First-principles data

* second intermediate in the aqueous cleavage of the Ge-Ge bond of GeH(GeH3)(OH)-GeH3 (a cluster model of germanium) by water (helped by NH3), 3 further explicit waters, etchant at 1 mol/L, associative path; at this point: with the bond broken and a new group on the center: B3LYP-D4/C-PCM Ge-Ge distance (bond to the leaving group) 4.312 Å
* transition state in the aqueous oxidation of the Ge-Ge bond of GeH(GeH3)2-GeH3 (a cluster model of germanium) by H2O2, 3 further explicit waters, etchant at 1 mol/L, one-step oxidation; at this point: 2 Ge-O bonds form, Ge-Ge breaks and O-O breaks: B3LYP-D4/C-PCM Ge-Ge distance (bond to the leaving group) 2.543 Å, magnitude of the imaginary frequency 504 cm-1, Ge-O distance (forming bond) 2.399 Å, angle between the forming bond and the bond to the leaving group 56 degrees
* second transition state in the aqueous oxidation of the Ge-Ge bond of Ge(OH)3-GeH3 (a cluster model of germanium) by H2O2 with NH3, 3 further explicit waters, etchant at 1 mol/L, its parts already together, multistep oxidation; at this point: Ge-O forms, Ge-Ge breaks, O-O breaks and 2 H transfers: B3LYP-D4/C-PCM Ge-Ge distance (bond to the leaving group) 2.605 Å, magnitude of the imaginary frequency 509 cm-1